Calculated properties

TM gives Au5Ag [P-62m] a DOS near EF (about ±0.2 eV) of 0.296 states/eV per atom.

r2SCAN+rVV10 gives cubic CoRb2F6 [Fm-3m, No. 225] a maximum local spin moment of 3.465 μ_B.

r2SCAN meta-GGA gives tetragonal Cu2Ge2SSe3 [I4/mmm, No. 139] (at 4 GPa) a power reflection coefficient at 589 nm of 57.31 %, a real part of the complex refractive index at 589 nm of 3.478, an imaginary part of the refractive index at 589 nm of 3.541, a real part of the complex refractive index at 193 nm of 1.292 and an imaginary part of the refractive index at 193 nm of 1.880.

r2SCAN meta-GGA predicts that monoclinic Cd2BaK2S4 [C2/m, No. 12] has a formation energy per atom of -1.35 eV atom⁻¹.

r2SCAN+SOC gives Ta2Si [I4/mcm] (-0.8% uniaxial strain along [100]) a DOS near EF (about ±0.2 eV) of 0.402 states/eV per atom.

DFT (PBEsol) predicts that monoclinic SiS2 [C2/m, No. 12] has a density of 3.026 g cm⁻³, a mean nearest-neighbour (NN) spacing of 2.254 Å, a lattice parameter along the a axis of 15.94 Å, a b-axis length of 3.297 Å, a length of lattice vector c of 5.802 Å and a lattice angle β of the conventional cell of 95.29 deg. As measured, SiS2 (orthorhombic, Ibam) has a density of 2.04 g/cm³.

rVV10 gives triclinic C12H18Cd2Cl4N6S2 [P-1, No. 2] (remark: doubtful) a direction-averaged hole mass mh (harmonic mean) of 6.325 m_e.

MACE-MPA-0 (machine-learned potential) predicts that tetragonal PtPdMgGe2 [I-4m2, No. 119] (remark: without LO-TO splitting) has a maximum zone-center phonon frequency (no LO-TO splitting) of 262 1/cm.

MACE-MPA-0 (machine-learned potential) gives monoclinic GaMgF5 [C2/c, No. 15] (under biaxial strain of -1.2% in the (100) plane) a strain energy per atom of 1.953 meV/atom and an average in-plane stress (σxx + σyy)/2 (tensile > 0) of -2.167 GPa.

DFT (PBEsol) gives Sc6MnGeN [F-43m] a computed band-gap energy of 0.00 eV.

DFT (PBEsol) predicts that orthorhombic Cu5Co9 [Amm2, No. 38] (under biaxial strain of +2.4% in the (001) plane) has a net magnetic moment μ of 1.03 μ_B/atom.

SevenNet-l3i5 (machine-learned potential) predicts that tetragonal AuTa [P4/mmm, No. 123] has a formation energy per atom of -0.01 eV atom⁻¹.

HSE12s gives trigonal Cr2FeSrO8 [P-3m1, No. 164] (under uniaxial strain of +2% in the [11-20] direction) a computed band-gap energy of 0.00 eV.

r2SCAN meta-GGA gives trigonal PtNi2Cd6 [P-3m1, No. 164] a DOS near EF (about ±0.2 eV) of 0.455 states/eV per atom.

PET-OMAD-S (machine-learned potential) predicts that TiCu2Ga5 [I4/mmm] (+1% biaxial strain in the (001) plane, other dimensions held) has a strain energy per atom of 2.028 meV/atom and an average in-plane stress (σxx + σyy)/2 (tensile > 0) of 2.228 GPa.

PET-OMat-S (machine-learned potential) gives tetragonal LuLaSb2 [P4/mmm, No. 123] a cell volume per atom of 31.9 Å^3/atom.

HSE06 hybrid DFT gives tetragonal NaClF [I4/mmm, No. 139] ((110) in-plane biaxial strain of +1.6%, no out-of-plane cell relaxation) a mean nearest-neighbour (NN) spacing of 2.194 Å, a shortest Na nearest-neighbour distance of 2.297 Å and a longest Na–X distance (X = first-shell neighbor) of 2.422 Å.

HSE06+D3 gives orthorhombic S [Cmcm, No. 63] (at 4.5 GPa) a lattice parameter along the a axis of 8.964 Å, a b-axis length of 4.829 Å, a length of lattice vector c of 3.726 Å, a density of 2.640 g cm⁻³, a mean nearest-neighbour (NN) spacing of 1.854 Å and a shortest S nearest-neighbour distance of 1.854 Å. Experimentally, S (rhombic α, Fddd) at ambient pressure has a density of 2.07 g/cm³ (293 K).

rVV10 predicts that monoclinic C6F4BrNO [P21, No. 4] has a formation energy per atom of -0.51 eV atom⁻¹.

DFT (PBEsol) predicts that monoclinic PdSe5 [C2/m, No. 12] has a formation energy per atom of -0.13 eV atom⁻¹.

r2SCAN meta-GGA gives Ag2Al2SeS3 [C2] a Debye temperature from elastic constants of 257.7 K.

r2SCAN+D3(BJ) gives trigonal ZrPt3TeSe7 [P3m1, No. 156] (under uniaxial strain of +1.5% in the [11-20] direction) a lattice parameter along the a axis of 3.780 Å, a length of lattice vector c of 21.91 Å, a density of 8.238 g cm⁻³, a mean nearest-neighbour (NN) spacing of 2.575 Å, a shortest Se nearest-neighbour distance of 2.516 Å and a longest Se–X distance (X = first-shell neighbor) of 2.702 Å.

evGW0@PBEsol predicts that cubic Cs2SiF6 [Fm-3m, No. 225] (under biaxial strain of +1% in the (111) plane) has a computed direct gap Eg,dir of 11.42 eV.

r2SCAN meta-GGA gives MgVBr6 [R-3] (+3% biaxial strain in the (0001) plane, other dimensions held) a mean nearest-neighbour (NN) spacing of 2.531 Å, a shortest Mg nearest-neighbour distance of 2.706 Å and a longest Mg–X distance (X = first-shell neighbor) of 2.706 Å.

DFT (PBEsol) gives rhombohedral Ti2W3Si2C7 [R3m, No. 160] (at 3 GPa) a computed band-gap energy of 0.00 eV.

AM05 gives orthorhombic CoHf3 [Cmcm, No. 63] (remark: doubtful: it includes the strain energy of another functional's geometry) a formation energy per atom of -0.23 eV atom⁻¹.

DFT (PBEsol) gives monoclinic Ag5Si3 [C2/m, No. 12] a cell volume per atom of 16.7 Å^3/atom.

HSE06 hybrid DFT gives HfTi2VO8 [C222] (-0.8% biaxial strain in the (100) plane) a computed band-gap energy of 2.51 eV.

PET-OMat-S (machine-learned potential) predicts that tetragonal Re5Ta4Ti [P4/mmm, No. 123] (same cell size and shape as TiTa4Mn5) has a B0 of 467 GPa.

r2SCAN+SOC gives tetragonal Au2TaNb2 [I4/mmm, No. 139] (same cell size and shape as Nb2VAu2) a DOS near EF (about ±0.2 eV) of 0.658 states/eV per atom.

DFT-LDA predicts that CaYSe2 [Fd-3m] (remark: doubtful: it includes the strain energy of another functional's geometry) has a ΔE vs. P4/mmm order of -0.660 meV/atom.

DFT-LDA predicts that rhombohedral As2S2Se [R-3m, No. 166] (remark: doubtful: the gap is so narrow that the bands may be inverted) has a direction-averaged hole mass mh (harmonic mean) of 0.105 m_e.